{"formula": "Al2Sc3As3Se3", "sg": "#25", "xc": "r²SCAN", "ΔE_f [eV per atom]": -1.11}